crystal & space group & system & functional & remark & result \\
\hline
initially unpassivated RuAl(110) with nitrogen adsorbed to an areal density of 12.0 atoms/nm² & - & reaction N(g) → N(surface), simulation cell with a 1.00 nm² cross-section parallel to the surface & r2SCAN+rVV10 & this method missed its lab check; a rebuilt layer, which a real surface needn't reach; r2SCAN+rVV10's magnetism here may be an artefact & mean energy change of the reaction on going from zero to this coverage -5.37 eV \\
an isolated pair of neutral Be and B atoms & - & lowest electronic state found, head-on collision, by centre-of-mass energy & scalar-relativistic Hartree-Fock & not checked against measurements & distance of closest approach at 1 eV 1.383 angstrom; distance of closest approach at 3 eV 1.253 angstrom; distance of closest approach at 10 eV 1.037 angstrom; distance of closest approach at 30 eV 0.730 angstrom; distance of closest approach at 100 eV 0.4501 angstrom; distance of closest approach at 300 eV 0.2828 angstrom \\
Cl-Si(100)(2×1) with one Si-Cl bond on each dimer atom & - & one impact of a neutral 15 eV Ar atom, incident along the normal, aimed at a point 0.1 Å from the highest atom, which is Cl, on a line that passes 0.10 Å from Cl 1.9 Å above the top and 0.67 Å from Si at the top, slab at 0 K & r2SCAN molecular dynamics & one trajectory, not a mean & final kinetic energy E$_{k}$ of the atoms left behind after a 386 fs simulation 5.33 eV; potential energy change at the end of the simulation (386 fs) 6.69 eV; energy extracted by the damping forces emulating the rest of the solid over the whole 386 fs run 2.73 eV \\
amorphous oxide with a metal composition of In:Ga:Zn = 4:1:1 & - & In atom (bonded to 5 O and 1 H; to 5 O without the defect; 2.37 Å from the defect) at interstitial H (charge -1; as H on metal; nearest metals Zn at 1.7 Å, In at 2.3 Å, In at 2.4 Å, In at 2.5 Å and In at 3.0 Å) & r2SCAN & such values missed their lab check, which had only other elements; a learned potential made the glass; usually not the lowest form at this charge; includes a lasting rearrangement of the glass & ¹¹⁵In quadrupolar coupling constant C_Q -170 MHz; electric field gradient asymmetry parameter 0.30 \\
isolated W adatom on W(110) with 0.25 ML of Ga substituted into the surface layer & - & - & r2SCAN+rVV10 & not checked against measurements; the added element's arrangement is assumed & activation energy for adatom hopping along the easiest direction 1.658 eV; energy barrier for the exchange mechanism with a surface atom 1.782 eV \\
gas-phase dissociative electron attachment e⁻ + InBr3(PMe3) → InBr2(PMe3) + Br⁻ & - & - & B2GP-PLYP-D3(BJ)//ωB97X-D3(BJ) & not checked against measurements & thermochemical threshold E$_{th}$(0 K) 0.31 eV \\
diamond-cubic Ge & Fd$\bar{3}$m, cubic & Tc$_{\mathrm{Ge}}$, defect charge -1, lattice constants taken from experiment & r2SCAN & - & q$_{Bader}$(Ge) averaged over 4 atoms 2.4 Å from the defect center 0.01 e; q$_{Bader}$(Ge) averaged over 12 atoms 4.0 Å from the defect center -0.01 e \\
clean InAs (110) facet & - & reaction Be (adatom) + In (top layer) → Be (top layer) + In (adatom) (an adatom's exchange into the top layer), cell cross-section 1.57 nm² parallel to the surface & transition-state theory on r2SCAN+rVV10 & not checked against measurements & common logarithm of the reaction rate constant over the barrier (s⁻¹) at T = 400 °C 10.6; common logarithm of the reaction rate constant over the barrier (s⁻¹) at T = 550 °C 11.0; common logarithm of the reaction rate constant over the barrier (s⁻¹) at T = 700 °C 11.2 \\
tetragonal (P42/nmc) Hf$_{0.5}$Zr$_{0.5}$O$_{2}$ co-doped with 6.25 at.% La and 6.25 at.% P (cation basis) & - & zero stress, one Hf$_{14}$Zr$_{14}$La$_{2}$P$_{2}$O$_{64}$ special quasirandom structure (SQS) & r2SCAN & not checked against measurements; the tetragonal cell is distorted, and is tetragonal only on average & calculated E$_{g}$ (counting any defect levels) 4.51 eV \\
single Fe atom on freestanding pristine graphene & - & - & rev-vdW-DF2 on r2SCAN+rVV10 geometries & not checked against measurements; assumes that the spin changes freely & barrier to cross the sheet from its landing position 6.48 eV \\
gas-phase reaction Al(NEt2)3 → Al(NEt2)2 + NEt2 & - & - & ωB97M(2)//PBE0-D3(BJ) & not checked against measurements & reaction enthalpy for bond cleavage at 298 K 387.1 kJ mol⁻¹ \\
(Sc + P)-doped rutile TiO$_{2}$ (8-f.u. cell, Ti sites substituted with 1 Sc and 1 P) & - & lowest-energy configuration found, relaxed at zero stress, space group Cm, ideal rutile axes a ≤ b, single domain, clamped, 0 K & LDA & the same calculation in r2SCAN+rVV10 missed its lab check; the cell is polar, so this may be a frozen ferroelectric's response; undoped rutile TiO2 comes out much too soft & lowest principal value of the static dielectric constant κ 70.6; middle eigenvalue of ε$_{static}$ 96.3; largest eigenvalue of the static dielectric tensor 99.7 \\
bare Mo(110) & - & reaction Mo(PhEt)2 → Mo(PhEt)* + PhEt* (Mo(PhEt)2 = bis(ethylbenzene)molybdenum) at a full inhibitor layer of aniline (bound by aniline → C6H6N* + ½ H2; 2.6 per nm²), 1.54 nm² cell, gas at 10 Pa & transition-state theory on rev-vdW-DF2//r2SCAN+rVV10 & not checked against measurements; from a constrained structure, not a true saddle; its electronic state is in doubt; the inhibitors move aside, over an unknown barrier; with estimated vibrations & common logarithm of the forward reaction rate coefficient (per second, from the adsorbed state) at 250 °C -46.2 \\
bare Ge(001)-2×1 surface & - & reaction AsH3(g) → AsH2* + H* (dissociative adsorption; AsH2 goes to the Ga atom and H to the Ge atom) at the two atoms of one dimer (bare Ge and bare Ga), cell cross-section 2.56 nm² parallel to the surface & transition-state theory on HSE06-D3(BJ)//r2SCAN+rVV10 & r2SCAN+rVV10 missed its lab check on barriers; a higher saddle may lie on the way; the adsorbed state is at another site & lg(k/s⁻¹), adsorbed state → TS, at 300 °C 5.9; lg(k/s⁻¹), adsorbed state → TS, at 400 °C 6.9; lg(k/s⁻¹), adsorbed state → TS, at 500 °C 7.7 \\
initially bare cubic TaN(100), after adsorbing 20.8 F per nm² & - & 0.77 nm² cell & r2SCAN+rVV10 & a rebuilt layer, which a real surface needn't reach; from a provisional projection; r2SCAN+rVV10's magnetism here may be an artefact; the slab may be too thin; the starting surface has a lower form & average ICOHP of uncleaved tantalum–nitrogen back bonds before the surface is modified (raised surface Ta with 1 added F attached) -3.29 eV; mean post-modification ICOHP of the unbroken back bonds to nitrogen for a lifted surface tantalum atom bonded to 1 of the added fluorine atoms -4.01 eV \\
Rh_2 cluster on uncovered β-Mo$_{2}$N(001) & - & energetically preferred flat adsorption geometry & PBEsol & - & shortest Rh-Rh internuclear distance in the cluster 2.80 angstrom; shortest bond length to surface N 1.95 angstrom; total Bader charge of the cluster -0.80 e; m$_{s}$ of the cluster (Hirshfeld, net) 0.0 μ_B; adhesion energy of the cluster to the support, without cluster relaxation energy (positive = attractive) 9.09 eV \\